Computed values

According to PET-OMat-S (machine-learned potential), FeB-type titanium monosilicide in Pnma, no. 62 has a mean atomic volume of 14.9 Å³ per atom.